r²SCAN gives a neutral aluminum-on-zinc antisite in Ba₄ZnAl (#123) (24 atoms per supercell) a mean density of states in a window of roughly ±0.4 eV centred on EF of 0.860 states/eV per atom.

GGA-PBEsol predicts that a neutral Te-on-Pd antisite in Pd2Te3 (R-3m) (35-atom cell) has a mean density of states in a window of roughly ±0.4 eV centred on EF of 0.516 states/eV per atom.

DFT-LDA gives Hf₃NbV₈ (#8) a mean density of states in a window of roughly ±0.4 eV centred on EF of 1.726 states/eV per atom.

GGA-PBEsol gives SrPd4In6 (I-42m) a mean density of states in a window of roughly ±0.4 eV centred on EF of 0.444 states/eV per atom.

MS1 gives a gallium-for-titanium substitution in Ti₂C (#141) (1/16 substitution) a mean density of states in a window of roughly ±0.4 eV centred on EF of 0.543 states/eV per atom.

GGA-PBEsol gives MgRuNiGa (#216) a mean density of states in a window of roughly ±0.4 eV centred on EF of 0.456 states/eV per atom.

MS-B86bl predicts that a neutral Ru-on-Pt antisite (5-fold site) in Ca2RuPt3Si4 (P-4m2) (30-atom cell) has a mean density of states in a window of roughly ±0.4 eV centred on EF of 0.407 states/eV per atom.

GGA-PBEsol gives FeCuPd₈Pt (#8) a mean density of states in a window of roughly ±0.4 eV centred on EF of 1.123 states/eV per atom, a degree of spin polarisation around EF of -12.37 %, a largest atomic spin magnetic moment of 3.259 Bohr magnetons and a ΔH_mix relative to Fe₂Pd₈Pt (C2/m) and Cu₂Pd₈Pt (C2/m) of -5.325 meV/atom.

GGA-PBEsol gives a scandium-for-manganese substitution in MnB (#63) (1/12 substitution) a mean density of states in a window of roughly ±0.4 eV centred on EF of 0.622 states/eV per atom, a degree of spin polarisation around EF of 21.36 %, a M_tot per cell of 16.4 Bohr magnetons and a largest atomic spin magnetic moment of 1.722 Bohr magnetons.

r2SCAN+SOC predicts that a neutral tungsten-on-iridium antisite in Nb₆WIr (#38) (32 atoms per supercell) has a mean density of states in a window of roughly ±0.4 eV centred on EF of 0.770 states/eV per atom.

r²SCAN predicts that a phosphorus-for-boron substitution in LaOs₂B₂ (#70) (1/12 substitution) has a mean density of states in a window of roughly ±0.4 eV centred on EF of 0.338 states/eV per atom.

BEEF-vdW gives Ti₅Co (#194) a mean density of states in a window of roughly ±0.4 eV centred on EF of 1.239 states/eV per atom.